compound; space group; theory; remark; mixing energy relative to Zn5S3Se2 and Zn5Te3Se2 in the C2 structure [meV/atom]
ordered ZnTe0.2S0.4Se0.4; P1; HSE; doubtful: it includes the strain energy of another functional's geometry; 14.95